Relaxed structures from a DFT study of Ca on Sb's site in BiSbTe3 (P2/m)

They can include metastable forms and reference structures, such as a clean host or a free molecule. Learned potentials proposed many of the starting structures, and made any amorphous part.

A periodic cell (Bi10CaSb9Te30, charge -1), relaxed in r2SCAN+rVV10:
50
Lattice="-7.5259 8.6777 0.0044 5.0161 4.3389 10.3884 2.5098 8.6777 -10.3928" pbc="T T T"
Te 2.513 8.677 -10.378
Sb 1.277 10.864 -8.392
Bi -2.535 13.026 -8.388
Te 0.095 8.664 -6.679
Te 0.079 12.995 -6.718
Te 3.731 10.854 -6.621
Te -3.763 15.173 -6.62
Te -1.202 6.52 -3.776
Te -1.312 10.826 -3.79
Te -1.18 15.167 -3.768
Te 2.449 8.581 -3.749
Te -5.112 13.003 -3.689
Te 2.468 13.132 -3.701
Bi -2.497 8.687 -2.062
Bi -2.493 12.967 -2.071
Bi 4.997 13.017 -2.063
Bi -2.532 17.31 -2.074
Sb 1.284 6.523 -2.044
Sb -6.294 10.835 -1.985
Sb 1.282 15.164 -2.019
Ca 1.251 10.84 -1.946
Te -0.007 4.33 0.01
Te -3.767 6.501 0.013
Te 3.743 6.508 -0.008
Te -0.019 8.661 0.011
Te -3.749 10.846 0.001
Te 3.816 10.856 0.008
Te 0.016 13.023 0.007
Te 3.779 15.18 -0.011
Te -0.007 17.357 0.018
Bi 2.508 4.358 2.027
Sb -1.25 6.498 2.001
Bi -5.028 8.683 2.031
Bi 2.516 8.681 2.019
Sb -1.218 10.848 1.97
Sb 6.32 10.852 2.015
Bi 2.508 13.026 2.031
Sb -1.241 15.212 1.999
Te 1.242 6.527 3.742
Te -2.404 8.662 3.676
Te 5.101 8.675 3.697
Te -2.41 12.994 3.676
Te 1.175 15.181 3.73
Te 1.223 10.847 3.75
Te 3.818 6.523 6.625
Te -3.745 10.833 6.626
Te -0.085 8.718 6.715
Te -0.123 13.018 6.717
Bi 2.535 8.678 8.355
Sb -1.292 10.838 8.414

A periodic cell (Bi10CaSb9Te30, charge +1), relaxed in r2SCAN+rVV10:
50
Lattice="-7.5259 8.6777 0.0044 5.0161 4.3389 10.3884 2.5098 8.6777 -10.3928" pbc="T T T"
Bi -2.475 13.014 -8.363
Sb 1.249 10.819 -8.341
Te 0.101 8.708 -6.655
Te 0.083 12.917 -6.625
Te -3.756 15.235 -6.603
Te 2.6 9.474 -3.854
Te -1.205 6.507 -3.768
Te 2.572 12.318 -3.828
Te -1.287 10.846 -3.707
Te -5.157 13.003 -3.696
Te -1.229 15.221 -3.748
Bi -2.489 8.671 -2.061
Bi 5.067 12.907 -2.09
Bi -2.564 13.013 -2.086
Bi -2.507 17.453 -2.091
Sb -6.29 10.758 -2.047
Sb 1.144 6.342 -1.901
Sb 1.131 15.325 -1.853
Ca 1.044 10.852 -1.567
Te 0.039 4.374 -0.123
Te 3.76 6.612 -0.054
Te 0.051 17.32 -0.085
Te -3.708 6.408 -0.01
Te -3.753 10.847 -0.043
Te 3.765 15.17 -0.037
Te 0.007 21.643 -0.027
Te -0.074 8.571 0.106
Te 3.799 10.858 0.084
Te -0.076 13.127 0.108
Bi 2.558 4.416 1.891
Bi -4.983 8.627 1.892
Sb -1.272 10.836 2.037
Bi 2.403 13.038 2.021
Sb -1.249 6.482 2.08
Bi 2.498 8.68 2.068
Sb 6.282 10.917 2.138
Sb -1.288 15.244 2.088
Te 1.341 2.173 3.506
Te -2.429 8.638 3.696
Te -2.461 13.022 3.682
Te 1.225 6.449 3.779
Te 5.06 8.729 3.774
Te 1.198 10.865 3.78
Te 1.153 15.209 3.758
Te 3.779 6.45 6.571
Te -3.562 10.859 6.619
Te -0.115 8.662 6.672
Te -0.063 13.012 6.651
Bi 2.457 8.606 8.278
Sb -1.169 10.877 8.383

A periodic cell (Bi20CaSb19Te60, charge -1), relaxed in r2SCAN+rVV10:
100
Lattice="10.0357 4.3389 -10.3972 -2.5098 13.0166 10.3928 12.5419 4.3389 10.384" pbc="T T T"
Te 7.599 4.349 -6.706
Te 11.223 6.514 -6.635
Te 6.244 6.505 -3.817
Te 13.854 6.5 -3.789
Te 10.014 4.241 -3.731
Te 10.011 8.773 -3.734
Bi 5.039 4.378 -2.087
Bi 12.528 8.694 -2.083
Sb 8.804 10.833 -2.058
Sb 16.281 6.504 -2.009
Ca 8.773 6.509 -1.932
Te 3.759 2.169 0.001
Te 7.516 4.325 0.002
Te 3.767 6.509 -0.017
Te 11.311 6.505 -0.007
Te 7.517 8.688 -0.005
Te 15.06 8.676 -0.019
Te 11.285 10.838 -0.049
Te 7.518 13.033 -0.01
Bi 2.499 4.342 2.022
Bi 10.025 4.345 2.002
Sb 6.294 6.515 1.967
Sb 13.839 6.515 1.996
Bi 2.507 8.685 2.002
Bi 10.027 8.677 1.994
Bi 17.545 8.674 2.01
Sb 21.331 10.839 1.99
Sb 6.276 10.868 1.996
Sb 13.815 10.852 1.967
Bi 10.028 13.016 1.997
Bi 17.55 13.013 2.02
Sb 6.295 15.175 1.974
Sb 13.814 15.196 1.969
Bi 10.024 17.363 2.015
Te 5.088 4.348 3.678
Te 1.204 6.543 3.73
Te 8.718 6.515 3.734
Te 16.255 6.513 3.749
Te 5.091 8.683 3.674
Te 12.607 8.682 3.665
Te 8.722 10.845 3.73
Te 16.206 10.853 3.723
Te 5.084 13.027 3.682
Te 12.608 13.009 3.664
Te 20.138 13.021 3.685
Te 8.729 15.159 3.719
Te 16.236 15.191 3.739
Te 12.605 17.342 3.685
Te 3.849 6.516 6.626
Te 11.357 6.502 6.623
Te 11.354 10.838 6.621
Te 3.834 10.859 6.628
Te 3.841 15.198 6.611
Te 11.372 15.164 6.625
Te 18.884 15.177 6.59
Te 7.457 4.333 6.688
Te -0.064 8.705 6.691
Te 7.46 8.676 6.689
Te 14.97 8.664 6.688
Te 7.46 12.988 6.687
Te 14.969 13.021 6.686
Te 14.986 17.351 6.685
Bi 10.044 4.333 8.346
Bi 10.047 8.676 8.349
Bi 10.05 13.011 8.348
Bi 17.584 12.984 8.289
Sb 6.295 15.205 8.333
Bi 10.022 17.339 8.308
Bi 17.582 17.34 8.341
Sb 6.262 6.505 8.387
Sb 13.788 6.507 8.388
Bi 2.526 8.687 8.351
Sb -1.267 10.849 8.393
Sb 6.262 10.85 8.389
Sb 13.784 10.844 8.38
Bi 2.533 13.04 8.356
Sb 13.794 15.188 8.386
Te 12.537 4.344 10.385
Te 8.787 6.511 10.384
Te 5.018 8.673 10.38
Te 12.543 8.68 10.379
Te 8.78 10.844 10.383
Te 1.259 10.855 10.373
Te 5.011 13.003 10.399
Te 12.542 13.018 10.375
Te 8.785 15.183 10.379
Te 16.316 15.201 10.371
Te 12.547 17.359 10.383
Te 16.305 19.528 10.364
Sb 11.307 10.85 12.377
Bi 7.51 13.019 12.408
Sb 3.761 15.171 12.392
Sb 11.303 15.197 12.366
Bi 15.041 17.349 12.381
Te 10.105 13.026 14.066
Te 6.207 15.194 14.134
Te 13.736 15.195 14.124
Te 10.103 17.361 14.066
Te 8.846 15.182 17.012
Te 12.481 17.361 17.082

A periodic cell (Bi10CaSb9Te30, charge -1), relaxed in HSE06:
50
Lattice="-7.5259 8.6777 0.0044 5.0161 4.3389 10.3884 2.5098 8.6777 -10.3928" pbc="T T T"
Te -5.005 17.356 -10.367
Sb 1.281 10.877 -8.401
Bi -2.54 13.033 -8.405
Te 0.09 8.673 -6.72
Te 3.72 10.861 -6.66
Te 0.08 12.996 -6.742
Te -3.773 15.176 -6.661
Te -1.336 10.829 -3.762
Te -1.197 6.519 -3.739
Te 2.487 8.543 -3.718
Te -5.107 12.998 -3.652
Te 2.489 13.156 -3.682
Te -1.173 15.158 -3.73
Bi -2.49 8.69 -2.054
Bi -2.488 12.957 -2.059
Bi -2.522 17.301 -2.062
Sb 1.283 6.513 -2.042
Sb -6.295 10.827 -1.977
Bi 5.003 13.014 -2.046
Sb 1.28 15.162 -2.017
Ca 1.251 10.835 -1.926
Te -0.011 4.321 0.019
Te -3.771 6.498 0.018
Te 3.738 6.508 -0.008
Te -0.024 8.66 0.012
Te -3.75 10.843 0
Te 3.814 10.857 0.005
Te 0.009 13.023 0.007
Te 3.78 15.183 -0.008
Te -0.012 17.363 0.03
Bi 2.506 4.36 2.012
Sb -1.252 6.502 1.999
Bi -5.035 8.688 2.018
Bi 2.509 8.683 2
Sb -1.219 10.854 1.962
Sb 6.323 10.864 2.008
Bi 2.505 13.026 2.016
Sb -1.235 15.219 1.997
Te -2.408 8.667 3.643
Te -2.417 13.003 3.644
Te 1.231 6.533 3.7
Te 5.099 8.677 3.656
Te 1.208 10.852 3.709
Te 1.167 15.183 3.695
Te 3.83 6.517 6.667
Te -0.08 8.715 6.746
Te -3.732 10.829 6.665
Te -0.123 13.008 6.752
Bi 2.543 8.678 8.37
Sb -1.296 10.828 8.424

A periodic cell (Bi10CaSb9Te30, net moment 1 μB), relaxed in HSE06:
50
Lattice="-7.5259 8.6777 0.0044 5.0161 4.3389 10.3884 2.5098 8.6777 -10.3928" pbc="T T T"
Sb 1.286 10.874 -8.391
Bi -2.535 13.026 -8.404
Te 0.098 8.662 -6.698
Te 0.087 12.987 -6.729
Te -3.766 15.162 -6.651
Te 3.722 10.848 -6.646
Te -1.182 6.514 -3.774
Te -1.33 10.82 -3.792
Te -1.155 15.16 -3.763
Te 2.491 8.524 -3.741
Te -5.103 12.982 -3.686
Te 2.506 13.16 -3.701
Sb 1.29 6.485 -2.076
Bi -2.477 8.684 -2.081
Bi -2.472 12.949 -2.089
Bi 5.01 13.007 -2.061
Bi -2.506 17.294 -2.094
Sb -6.285 10.809 -1.996
Sb 1.297 15.158 -2.037
Ca 1.262 10.825 -1.94
Te -0.007 4.302 0.015
Te -3.77 6.491 0.009
Te 3.737 6.499 -0.029
Te -0.025 8.647 -0.002
Te -7.509 8.674 0.022
Te -3.736 10.833 -0.011
Te 3.827 10.859 -0.003
Te 0.019 13.027 -0.014
Te 3.788 15.181 -0.017
Te -0.004 17.358 0.027
Bi 2.51 4.357 2.013
Sb -1.25 6.5 2.002
Bi -5.037 8.681 2.021
Bi 2.51 8.677 1.982
Sb -1.215 10.849 1.957
Sb 6.328 10.855 2.023
Bi 2.514 13.009 2.016
Sb -1.237 15.211 1.989
Te -2.397 8.669 3.645
Te -2.409 12.995 3.648
Te 1.241 6.53 3.698
Te 5.1 8.662 3.662
Te 1.213 10.835 3.712
Te 1.153 15.166 3.689
Te 3.844 6.518 6.65
Te -3.726 10.832 6.633
Te -0.072 8.721 6.724
Te -0.118 12.994 6.723
Bi 2.552 8.675 8.355
Sb -1.284 10.822 8.404

A periodic cell (Bi10CaSb9Te30, charge +1), relaxed in HSE06 with forces of up to 0.12 eV/Å left:
50
Lattice="-7.5259 8.6777 0.0044 5.0161 4.3389 10.3884 2.5098 8.6777 -10.3928" pbc="T T T"
Bi -2.461 13.01 -8.376
Sb 1.247 10.819 -8.331
Te 0.111 8.713 -6.689
Te -3.749 15.226 -6.654
Te 0.087 12.909 -6.648
Te 2.633 9.485 -3.857
Te 2.611 12.277 -3.826
Te -1.211 6.485 -3.741
Te -1.298 10.849 -3.687
Te -5.168 12.984 -3.673
Te -1.238 15.235 -3.701
Bi -2.485 8.668 -2.063
Bi 5.076 12.894 -2.081
Bi -2.576 13.006 -2.084
Bi -2.507 17.464 -2.076
Sb -6.292 10.744 -2.044
Sb 1.132 6.315 -1.902
Sb 1.123 15.356 -1.837
Ca 1.057 10.844 -1.562
Te 0.041 4.385 -0.132
Te 0.056 17.312 -0.083
Te -3.711 6.41 0
Te 3.754 6.611 -0.045
Te -3.754 10.845 -0.04
Te 3.761 15.173 -0.035
Te 0.013 21.649 -0.028
Te -0.089 8.557 0.115
Te 3.807 10.862 0.088
Te -0.079 13.135 0.113
Bi 2.56 4.413 1.886
Bi -4.993 8.637 1.882
Bi 2.504 8.686 2.048
Sb -1.272 10.837 2.037
Bi 2.386 13.04 1.999
Sb -1.25 6.496 2.091
Sb 6.29 10.923 2.147
Sb -1.296 15.246 2.099
Te 1.327 2.176 3.47
Te 1.234 6.464 3.731
Te -2.43 8.645 3.675
Te 1.194 10.871 3.744
Te -2.455 13.019 3.663
Te 1.147 15.202 3.727
Te 5.067 8.743 3.762
Te 3.783 6.445 6.61
Te -0.129 8.682 6.699
Te -3.553 10.856 6.656
Te -0.071 13.009 6.672
Bi 2.44 8.601 8.288
Sb -1.168 10.886 8.393

A periodic cell (Bi10CaSb9Te30, charge -1), relaxed in DD-RSH-CAM:
50
Lattice="-7.5259 8.6777 0.0044 5.0161 4.3389 10.3884 2.5098 8.6777 -10.3928" pbc="T T T"
Te -5.006 17.356 -10.368
Sb 1.281 10.873 -8.397
Bi -2.537 13.03 -8.394
Te 0.094 8.671 -6.69
Te 0.08 12.996 -6.718
Te 3.723 10.861 -6.626
Te -3.768 15.173 -6.631
Te -1.201 6.519 -3.772
Te -1.321 10.827 -3.788
Te -1.178 15.161 -3.763
Te 2.47 8.562 -3.741
Te -5.109 12.999 -3.679
Te 2.476 13.144 -3.701
Bi -2.492 8.688 -2.063
Bi -2.488 12.961 -2.068
Bi 5.002 13.014 -2.057
Bi -2.524 17.304 -2.071
Sb 1.281 6.518 -2.045
Sb -6.297 10.83 -1.98
Sb 1.278 15.163 -2.019
Ca 1.249 10.837 -1.93
Te -0.01 4.324 0.016
Te -3.769 6.5 0.016
Te 3.739 6.506 -0.009
Te -0.022 8.661 0.012
Te -3.75 10.843 -0.001
Te 3.814 10.856 0.005
Te 0.011 13.022 0.007
Te 3.779 15.183 -0.009
Te -0.01 17.36 0.027
Bi 2.507 4.359 2.023
Sb -1.248 6.5 2.001
Bi -5.032 8.687 2.029
Bi 2.512 8.684 2.01
Sb -1.217 10.851 1.964
Sb 6.323 10.86 2.01
Bi 2.506 13.026 2.026
Sb -1.234 15.215 1.998
Te 1.238 6.534 3.732
Te -2.405 8.665 3.669
Te 5.102 8.676 3.684
Te 1.213 10.85 3.743
Te -2.413 13 3.671
Te 1.167 15.184 3.725
Te 3.826 6.518 6.634
Te -3.737 10.83 6.63
Te -0.082 8.717 6.72
Te -0.124 13.011 6.727
Bi 2.54 8.678 8.359
Sb -1.297 10.831 8.421

A periodic cell (Bi10CaSb9Te30, net moment 1 μB), relaxed in DD-RSH-CAM:
50
Lattice="-7.5259 8.6777 0.0044 5.0161 4.3389 10.3884 2.5098 8.6777 -10.3928" pbc="T T T"
Sb 1.286 10.871 -8.387
Bi -2.533 13.023 -8.394
Te 0.1 8.661 -6.671
Te 0.087 12.986 -6.708
Te 3.727 10.848 -6.615
Te -3.761 15.159 -6.623
Te -1.187 6.513 -3.805
Te 2.476 8.545 -3.762
Te -1.315 10.819 -3.818
Te -1.16 15.162 -3.795
Te -5.104 12.982 -3.712
Te 2.494 13.148 -3.72
Sb 1.288 6.49 -2.079
Bi -2.479 8.683 -2.09
Bi -2.472 12.952 -2.098
Bi 5.009 13.007 -2.072
Bi -2.509 17.297 -2.102
Sb -6.287 10.812 -2
Sb 1.293 15.159 -2.04
Ca 1.26 10.827 -1.944
Te -0.006 4.306 0.012
Te -3.768 6.492 0.007
Te 3.739 6.497 -0.03
Te -0.023 8.648 -0.002
Te -7.51 8.675 0.021
Te -3.736 10.834 -0.012
Te 3.827 10.858 -0.002
Te 0.022 13.025 -0.013
Te 3.786 15.182 -0.018
Te -0.003 17.355 0.024
Bi 2.51 4.356 2.023
Sb -1.247 6.498 2.005
Bi -5.033 8.68 2.031
Bi 2.513 8.677 1.993
Sb -1.214 10.846 1.962
Sb 6.329 10.851 2.027
Bi 2.515 13.011 2.026
Sb -1.236 15.206 1.99
Te 1.248 6.531 3.728
Te -2.397 8.666 3.67
Te 5.101 8.659 3.687
Te 1.219 10.834 3.742
Te -2.408 12.992 3.673
Te 1.154 15.166 3.717
Te 3.838 6.519 6.618
Te -3.731 10.832 6.601
Te -0.071 8.722 6.7
Te -0.118 12.997 6.7
Bi 2.549 8.675 8.345
Sb -1.286 10.824 8.4

A periodic cell (Bi10CaSb9Te30, charge +1), relaxed in DD-RSH-CAM:
50
Lattice="-7.5259 8.6777 0.0044 5.0161 4.3389 10.3884 2.5098 8.6777 -10.3928" pbc="T T T"
Bi -2.467 13.01 -8.363
Sb 1.248 10.82 -8.33
Te 0.107 8.714 -6.66
Te 0.088 12.912 -6.624
Te -3.748 15.234 -6.622
Te 2.611 9.484 -3.874
Te -1.205 6.495 -3.771
Te 2.581 12.294 -3.844
Te -1.285 10.849 -3.708
Te -5.168 12.995 -3.696
Te -1.232 15.228 -3.733
Bi -2.489 8.667 -2.074
Bi 5.067 12.898 -2.096
Bi -2.571 13.011 -2.094
Bi -2.506 17.459 -2.09
Sb -6.293 10.753 -2.049
Sb 1.141 6.334 -1.907
Sb 1.132 15.337 -1.847
Ca 1.052 10.847 -1.566
Te 0.038 4.377 -0.131
Te 3.758 6.612 -0.051
Te 0.052 17.318 -0.085
Te -3.709 6.408 -0.006
Te -3.754 10.846 -0.044
Te 3.764 15.174 -0.036
Te 0.006 21.647 -0.03
Te -0.087 8.558 0.115
Te 3.808 10.86 0.088
Te -0.081 13.135 0.116
Bi 2.56 4.41 1.893
Bi -4.986 8.634 1.891
Sb -1.269 10.835 2.04
Bi 2.399 13.039 2.016
Sb -1.25 6.485 2.094
Bi 2.505 8.687 2.064
Sb -1.293 15.251 2.099
Sb 6.287 10.92 2.153
Te 1.33 2.168 3.509
Te -2.426 8.64 3.696
Te -2.452 13.019 3.68
Te 1.235 6.457 3.762
Te 5.066 8.736 3.789
Te 1.201 10.868 3.775
Te 1.148 15.204 3.753
Te 3.776 6.445 6.578
Te -3.557 10.857 6.628
Te -0.131 8.673 6.675
Te -0.073 13.012 6.651
Bi 2.447 8.605 8.273
Sb -1.17 10.881 8.388
